| compound | system | method | remark | EB(Hf 4f7/2) − EB(substrate Hf 4f7/2) [eV] |
|---|---|---|---|---|
| fluorinated monoclinic HfO2(001), with 7.6 bridging F per nm² | surface Hf atom (bonded to 4 O and 2 F, and to N of the adsorbate; 1.1 Å below the adsorbate-free surface's top heavy atom) beside intact adsorbed NF3, coverage 0.95 per nm² | HSE06 ΔSCF on r²SCAN+rVV10 geometries | its lab check passed, but had no case like this; one of several forms of this termination; the surface is metastable, as it has a lower form; at best metastable, as a reacted form is lower; less sure for a transition metal in a compound | 0.17 |